First-principles data

According to CCSD(T)//PBE0-D3(BJ), the gas-phase reaction HfEt(OMe)3 → HfEt(OMe)2 + OMe (remark: not checked against measurements) has a bond dissociation enthalpy at 298 K of 527.3 kJ/mol.